Computed values

Within ωB97M-V/SMD//B3LYP-D4, HF-mediated Si–Ge bond scission in the SiGe model cluster SiH₂(GeH₃)-GeH₃ in water (no explicit water beyond the model, etchant concentration 1 mol·L⁻¹, direct mechanism, no adduct formed) (remark: this method missed its lab check) is found to have a G_rel of the reactant complex (RC) at 25 °C, with the infinitely separated reactants set to zero of 21.0 kJ mol⁻¹, a ΔG_TS vs. isolated reactants (Si–F formation + Si–Ge scission + H transfer, T = 25 °C) of 187.9 kJ mol⁻¹ and a relative Gibbs energy of the post-reaction complex (25 °C, separated reactants as zero) of -72.1 kJ mol⁻¹.
Within r2SCAN-D4/SMD//B3LYP-D4, Sn–O bond cleavage in Sn(OH)F₂-OSn(OH)₃ (a cluster model of SnO₂) by F⁻ in aqueous solution (with 3 extra explicit water molecules and 1 M etchant, route where the new group first attaches to the metal) (remark: this method missed its lab check; includes the metal's uptake of water; the metal may hold too few waters; forms with a further bridge, which can be much lower, were left out) is found to have a G_rel of the reactant complex (RC) at 25 °C, with the infinitely separated reactants set to zero of -142.9 kJ mol⁻¹, a G(intermediate) − G(separated reactants) at 25 °C (bond intact, new non-aqua ligand on the metal) of -188.7 kJ mol⁻¹, a free energy of the second transition state (Sn–O bond breaking) relative to the isolated reactants at 25 °C of -117.6 kJ mol⁻¹ and a relative Gibbs energy of the post-reaction complex (25 °C, separated reactants as zero) of -146.2 kJ mol⁻¹.
Within r2SCAN-D4/SMD//B3LYP-D4, the wet chemical oxidation of the Si-Ge bond in SiGe (cluster model Si(GeH₃)₃-GeH₃) by aqueous H₂SO₅ (one-step oxidation mechanism, with 3 additional explicit waters, etchant as a preformed complex at 1 M) (remark: this method missed its lab check) is found to have a G_rel of the reactant complex (RC) at 25 °C, with the infinitely separated reactants set to zero of 34.9 kJ mol⁻¹, a ΔG‡ (separated-reactant reference), Si-O and Ge-O formation with Si-Ge and O-O rupture and 2 H transfers, 25 °C of 85.8 kJ mol⁻¹ and a relative Gibbs energy of the post-reaction complex (25 °C, separated reactants as zero) of -373.9 kJ mol⁻¹.
Within LC-ωPBE-D3(BJ)/SMD//B3LYP-D4, hydrolytic cleavage of the Si-C linkage of SiF₃-CH₂NH₂ by H₃O⁺(aq) (cluster model, low-k film as deposited or plasma-treated) (3 extra explicit H2O, [etchant] = 1 M, associative pathway) (remark: this method missed its lab check) is found to have a G_rel of the reactant complex (RC) at 25 °C, with the infinitely separated reactants set to zero of -11.8 kJ mol⁻¹, a Gibbs energy of the first transition state relative to the separated reactants (2 Si-O bonds form, 25 °C) of 3.4 kJ/mol, a ΔG(INT) vs. separated reactants (adduct, 25 °C) of -34.0 kJ mol⁻¹, a ΔG of TS2 vs. separated reactants (Si–C cleavage + H transfer, 25 °C) of 82.9 kJ mol⁻¹ and a relative Gibbs energy of the post-reaction complex (25 °C, separated reactants as zero) of -138.5 kJ mol⁻¹.
the aqueous oxidation of the Si-Ge bond of Si(GeH3)(SiH3)(OH)-GeH3 (a cluster model of SiGe) by HO2⁻ (3 further explicit waters, etchant at 1 mol/L, multistep oxidation) was studied in ωB97M-V/SMD//B3LYP-D4 (remark: this method missed its lab check), where its G_rel of the reactant complex (RC) at 25 °C, with the infinitely separated reactants set to zero equals -13.9 kJ mol⁻¹, its G(TS1) − G(separated reactants) for Si–O formation at 25 °C equals 18.2 kJ mol⁻¹, its ΔG(INT) vs. separated reactants (adduct, 25 °C) equals -3.3 kJ mol⁻¹, its free energy of the second transition state (formation of the Ge-O bond, cleavage of the Si-Ge and O-O bonds and hydrogen transfer) with respect to the isolated reactants at 25 °C equals 18.1 kJ mol⁻¹ and its relative Gibbs energy of the post-reaction complex (25 °C, separated reactants as zero) equals -448.9 kJ mol⁻¹.
Within r2SCAN-D4/SMD//B3LYP-D4, the oxidation of the silicon model compound Si(SiH₃)₃–H at the Si–H bond with HO₂⁻ in water (1 explicit waters beyond the reactants, c(etchant) = 1 mol/L, multistep oxidation) (remark: this method missed its lab check; with so few waters the separated reactants lie too high, so the etchant seems too reactive) is found to have a G_rel of the reactant complex (RC) at 25 °C, with the infinitely separated reactants set to zero of 27.5 kJ mol⁻¹, a ΔG(INT) vs. separated reactants (adduct, 25 °C) of 9.4 kJ mol⁻¹, a Gibbs energy at 25 °C of the 2nd TS (forming bond H–O, breaking bonds Si–H and O–O) minus that of the separated reactants of 33.1 kJ mol⁻¹ and a relative Gibbs energy of the post-reaction complex (25 °C, separated reactants as zero) of -410.5 kJ mol⁻¹.
Within ωB97M-V/SMD//B3LYP-D4, Si–C bond breaking by OH⁻ ions in aqueous solution for Si(OH)₃–C₆H₅, a cluster model of an unexposed or plasma-treated low-k dielectric film (3 extra explicit H2O, [etchant] = 1 M, associative pathway) (remark: this method missed its lab check) is found to have a G_rel of the reactant complex (RC) at 25 °C, with the infinitely separated reactants set to zero of -13.5 kJ mol⁻¹, a G(TS1) − G(separated reactants) for Si–O formation at 25 °C of 35.8 kJ mol⁻¹, a ΔG(INT) vs. separated reactants (adduct, 25 °C) of 17.3 kJ mol⁻¹, a ΔG of TS2 vs. separated reactants (Si–C cleavage + H transfer, 25 °C) of 102.1 kJ mol⁻¹ and a relative Gibbs energy of the post-reaction complex (25 °C, separated reactants as zero) of -113.0 kJ mol⁻¹.
Within PBE0-D3(BJ)/SMD//B3LYP-D4, the hydrolytic cleavage by H₃O⁺(aq) of the Si–O bond in Si(OH)₃-OH (4 extra explicit H2O, [etchant] = 1 M, associative pathway) (remark: this method missed its lab check; probably too high, as the hydronium must stay beside the bond) is found to have a G_rel of the reactant complex (RC) at 25 °C, with the infinitely separated reactants set to zero of 22.5 kJ mol⁻¹, a ΔG(INT) vs. separated reactants (adduct, 25 °C) of 63.4 kJ mol⁻¹, a Gibbs free energy of TS2 (Si–O bond cleavage with 2 H transfers) relative to the separated reactants at 25 °C of 67.4 kJ mol⁻¹ and a relative Gibbs energy of the post-reaction complex (25 °C, separated reactants as zero) of 13.5 kJ mol⁻¹.
the Si–O bond-breaking reaction of the HF₂⁻ anion with the silylated oxide or low-κ film model cluster SiH(CH₃)₂-OSiH₃ in water (3 extra explicit H2O, [etchant] = 1 M, associative pathway) was studied in ωB97M-V/C-PCM//B3LYP-D4 (remark: this method missed its lab check), where its G_rel of the reactant complex (RC) at 25 °C, with the infinitely separated reactants set to zero equals 39.3 kJ mol⁻¹, its G(TS1) − G(separated reactants) for Si–F formation at 25 °C equals 84.9 kJ mol⁻¹, its ΔG(INT) vs. separated reactants (adduct, 25 °C) equals 53.3 kJ mol⁻¹, its free energy of the second transition state (Si–O bond breaking and hydrogen transfer) with respect to the isolated reactants at 25 °C equals 66.2 kJ mol⁻¹ and its relative Gibbs energy of the post-reaction complex (25 °C, separated reactants as zero) equals 41.5 kJ mol⁻¹.
Within ωB97M-V/SMD//B3LYP-D4, the aqueous cleavage of the Si-O bond of Si(OH)3-OSn(OH)3 (a cluster model of a silicate of Sn) by water (helped by H3PO4) (3 further explicit waters, etchant at 1 mol/L, associative path) (remark: this method missed its lab check; includes the metal's uptake of water; the metal may hold too few waters; forms with a further bridge, which can be much lower, were left out) is found to have a G_rel of the reactant complex (RC) at 25 °C, with the infinitely separated reactants set to zero of -50.7 kJ mol⁻¹ and a relative Gibbs energy of intermediate 1 (adduct, 25 °C, separated reactants = 0) of 5.6 kJ mol⁻¹.
the aqueous cleavage of the Si-P bond of SiH2(OH)-PH2 (a cluster model of phosphorus-doped silicon) by HF2⁻ with NH4⁺ (associative reaction path, 1 M etchant as a preformed complex, 3 added explicit waters) was studied in ωB97M-V/C-PCM//B3LYP-D4 (remark: this method missed its lab check), where its G_rel of the reactant complex (RC) at 25 °C, with the infinitely separated reactants set to zero equals 22.1 kJ mol⁻¹, its free energy of activation from the separated reactants to the first transition state at 25 °C (Si–F bond formation with 2 hydrogen transfers) equals 59.3 kJ mol⁻¹, its ΔG(INT) vs. separated reactants (adduct, 25 °C) equals 39.2 kJ mol⁻¹, its Gibbs free energy of TS2 (Si–P bond cleavage with 2 H transfers) relative to the separated reactants at 25 °C equals 61.9 kJ mol⁻¹ and its relative Gibbs energy of the post-reaction complex (25 °C, separated reactants as zero) equals -80.6 kJ mol⁻¹.